Simulation summary

Q: What does PBEsol give for the (010) surface of MgCd2SSe2 (Cmc21) (10.9 Å film)?
A: The surface energy is 0.39 J m-2.

Task: estimate the PBEsol+SOC result for a (001) film of Ag2Cu3Al (about 13 Å thick (on the ordered crystal's own axes), with Co for the outermost Ag).
Answer: workfunction 4.84 eV

Q: What does rVV10 give for rhombohedral ordered NiTe0.5Se1.5 (R-3m, No. 166)?
A: The formation energy from the elements is -0.20 eV per atom.

Task: estimate the r2SCAN result for MgSeO4 (I-4).
Answer: formation energy from the elements -1.49 eV per atom
When MgSeO4 (phase not stated) is measured, the formation enthalpy is -968.51 kJ/mol (298 K).

Task: estimate the rMS-RPBEl result for the (010) surface of PtAu4Ag (Cmc21) (14.8 Å film).
Answer: average DOS within approximately ±0.2 eV of the Fermi level 0.358 states/eV per atom

Task: estimate the rev-vdW-DF2 result for tetragonal Ir5RuSi4Ta2 (I4/mmm, No. 139).
Answer: volume 14.0 Å^3/atom

Task: estimate the r2SCAN result for a neutral In-on-Cu antisite in cubic CaCu4In (F-43m, No. 216) (24 atoms per supercell, pure elements as reference).
Answer: defect formation enthalpy ΔHf 0.00 eV

Q: What does BEEF-vdW give for the (001) surface of tetragonal In6LaRh4 (I-42m, No. 121) (14.9-Å-thick slab) (remark: doubtful: it includes the strain energy of another functional's geometry)?
A: The surface energy is 1.05 J m-2.

Q: What does BEEF-vdW give for a neutral Pb vacancy (site 2 of 2) in Pb6S2SeTe3 (C2/m) (36-atom cell, from the pure elements) (remark: doubtful: it includes the strain energy of another functional's geometry)?
A: The defect formation enthalpy ΔHf is 1.97 eV.

Q: What does r2SCAN give for substitutional Al on the Sn site (site 2 of 2) in tetragonal ordered Sn0.375Si0.625 (P-4m2, No. 115) (1/12 substitution)?
A: The lattice parameter along the a axis is 4.118 Å, the lattice constant c is 11.80 Å, the mean dopant-site bond length (CN = 4) is 2.457 Å and the ΔV/V (per-atom volumes) is -1.097 %.

Q: What does PBEsol give for the (101) surface of tetragonal Ba2CaCu2O6Zn (P4/mmm, No. 123) (11.0-Å-thick slab) (remark: doubtful)?
A: The workfunction is 3.47 eV.

Q: What does HSE06 give for substitutional Cu on the Pt site in tetragonal AuPd6Pt (P4/mmm, No. 123) (1/4 substitution) (remark: doubtful: it includes the strain energy of another functional's geometry)?
A: The substitutional energy is -0.51 eV.

Task: estimate the r²SCAN+SOC result for substitutional Al on the Ge site in orthorhombic Ba5BiGe2 (Fmmm, No. 69) (1/8 substitution).
Answer: average DOS within approximately ±0.4 eV of the Fermi level 0.510 states/eV per atom

Q: What does r²SCAN+D3(BJ) give for the (100) surface of monoclinic S2Sc5 (C2/c, No. 15) (14.5-Å-thick slab)?
A: The workfunction is 3.47 eV.

Task: estimate the PBEsol result for the (110) surface of cubic MgRhSb (F-43m, No. 216) (13.1-Å-thick slab).
Answer: average DOS within approximately ±0.2 eV of the Fermi level 0.595 states/eV per atom

Q: What does PBEsol+U+SOC give for the (010) surface of NdH2O2Cl (P21/m) (5.7 Å film) (remark: doubtful: it includes the strain energy of another functional's geometry)?
A: The surface energy is 0.69 J m-2.

Q: What does rev-vdW-DF2 give for rhombohedral Ca2Cl2S (R-3m, No. 166)?
A: The min. optical phonon freq. at Γ (imag. as negative) is 90.92 cm^-1.

Task: estimate the r²SCAN+D3(BJ) result for substitutional I on the Br site (site 1 of 3) in monoclinic C6NH6Br3 (P2_1/m, No. 11) (1/6 substitution).
Answer: substitutional energy 0.33 eV

Task: estimate the r2SCAN result for Pt substituting for Cu in TiCu2Al (Fm-3m) (1 in 16).
Answer: average DOS within approximately ±0.4 eV of the Fermi level 0.393 states/eV per atom

Task: estimate the HSE06 result for CaMg5As4 (P-3m1).
Answer: volume 22.3 Å^3/atom

Task: estimate the r2SCAN result for Ni substituting for Pt in Ir3Pt (I4/mmm) (1 in 8).
Answer: substitutional energy -0.13 eV

Task: estimate the HSE06 result for a neutral C vacancy defect in orthorhombic CCa2GaNi2 (Immm, No. 71) (24-atom supercell).
Answer: average DOS within approximately ±0.4 eV of the Fermi level 0.354 states/eV per atom

Task: estimate the MACE-MPA-0 (machine-learned potential) result for cubic Ag3Cu9Ti4 (Pm-3m, No. 221).
Answer: polycrystalline shear modulus in the Voigt-Reuss-Hill approximation 38.42 GPa, Young's modulus (Voigt–Reuss–Hill average) 104.9 GPa, ω_max(Γ) of the simulation cell 241.5 cm^-1 and Poisson's ratio (Hill) 0.365

Q: What does r2SCAN give for substitutional Ga on the B site in tetragonal B2CrMg2Rh5 (P4/mbm, No. 127) (1/8 substitution) (remark: not the ground state)?
A: The lattice parameter along the a axis is 9.423 Å, the lattice constant c is 2.953 Å, the mean dopant-site bond length (CN = 6) is 2.348 Å and the ΔV/V (per-atom volumes) is 2.509 %.

Task: estimate the LDA result for substitutional Pt on the Au site in monoclinic AuMg6Zn (C2/m, No. 12) (1/4 substitution).
Answer: average DOS within approximately ±0.4 eV of the Fermi level 0.325 states/eV per atom

Q: What does PBEsol give for the (110) surface of cubic SmTl (Pm-3m, No. 221) (5.5-Å-thick slab)?
A: The total magnetic moment per atom is 3.04 μB/atom.

Task: estimate the r²SCAN+SOC result for substitutional In on the Mg site (next to 8 Mg and 4 Sc) in tetragonal Mg5Sc4 (I4/mmm, No. 139) (5% In substitution).
Answer: average DOS within approximately ±0.4 eV of the Fermi level 0.905 states/eV per atom

Task: estimate the PET-OMAD-S (machine-learned potential) result for the (100) surface of tetragonal Al2CaCu2 (P4/nmm, No. 129) (6.2-Å-thick slab).
Answer: surface energy 1.12 J m-2

Q: What does r2SCAN give for orthorhombic F2KO2P (Pnma, No. 62)?
A: The formation energy from the elements is -2.70 eV per atom.

Q: What does r2SCAN give for monoclinic Ag2Ga4La3 (C2/m, No. 12)?
A: The formation energy from the elements is -0.62 eV per atom.

Q: What does HSE06 give for tetragonal Mo2Pt2Ta3Ti (I4mm, No. 107)?
A: The volume is 16.3 Å^3/atom.

Q: What does N12 give for the (110) surface of monoclinic Br3CsPd (C2/c, No. 15) (6.3-Å-thick slab) (remark: doubtful: it includes the strain energy of another functional's geometry)?
A: The surface energy is 0.05 J m-2.